Computed values

A sheet of 1T-NbS2 in P-3m1 (2 layers) was studied in optB88-vdW, where its work function φ equals 5.62 eV.

The (110) facet of L10 NiPd (d_slab = 7.7 Å) was studied in PBE, where its surface energy σ equals 1.70 J/m^2.

Within r²SCAN, neutral Li in an interstitial position (Liᵢ) in ordered Ge₀.₈₁₂₅Si₀.₁₈₇₅ in Cm (32-atom simulation cell, Ge-rich chemical potentials) (remark: doubtful: it includes the strain energy of another functional's geometry) is found to have an energy of formation of 0.14 eV.

Within PBE, ordered In₀.₄Ga₀.₄Al₀.₂As in R3m is found to have a volume of 26.0 Å^3/atom.

ordered Mg₀.₂₅Cd₀.₇₅Te in R3m was studied in r²SCAN (remark: doubtful: it includes the strain energy of another functional's geometry), where its E_form equals -0.69 eV per atom.

Within GLLB-SC, MoWSeTe3 in Pmm2 is found to have an electron effective mass m* of 0.59 m0.

The (11-20) facet of intermetallic Au₂In₃Sn in R3m (d_slab = 7.0 Å) was studied in PBE (remark: doubtful), where its average DOS within approximately ±0.2 eV of the Fermi level equals 0.544 states/eV per atom.

Zr₂N (zirconium nitride) in P4₂/mnm was studied in PBEsol, where its unit-cell edge length a equals 5.371 Å and its c-axis lattice parameter equals 3.276 Å.

Within PBEsol, the (110) facet of chalcopyrite AgGaTe₂ (d_slab = 6.7 Å) is found to have an electron affinity (EA) of 4.48 eV.

The (001) facet of ε-FeSi-type NiSi (d_slab = 4.5 Å) was studied in r²SCAN, where its surface energy σ equals 1.02 J/m^2.

A (100)-oriented slab of OsSb₂ (osmium antimonide) (t ≈ 9 Å, outermost Sb atoms replaced with As) was studied in PBEsol, where its computed bandgap equals 0.00 eV.

Within HSE06@PBE, the (010) facet of ordered Ge₀.₅Si₀.₅O₂ in Cc (d_slab = 8.9 Å) is found to have an ionization energy of 8.24 eV.

The (001) surface of α-PbF2 in Pnma (11.5 Å film) was studied in PBE, where its mean nearest-neighbour (NN) spacing equals 2.397 Å, its slab thickness between the outermost nuclei equals 9.917 Å and its shortest interatomic distance d_min equals 2.276 Å.

Within MACE-MPA-0 (machine-learned potential), ordered MgSn₀.₅Ge₀.₅O₃ in R3 is found to have an E_form of -2.22 eV per atom.

Within PBEsol, the (11-20) facet of ordered Mg₀.₂₅Cd₀.₅Zn₀.₂₅O in P3m1 (d_slab = 5.1 Å) is found to have an electron affinity (EA) of 4.47 eV.

Within PET-OMat-S (machine-learned potential), TaNbC in P3m1 is found to have a Hill shear modulus of 100.7 GPa, a modulus of elasticity (Hill average) of 262.1 GPa, an elastic stiffness constant C11 of 400.9 GPa, an elastic stiffness constant C12 of 111.5 GPa, an elastic stiffness constant C13 of 132.7 GPa and an elastic stiffness constant C33 of 422.8 GPa.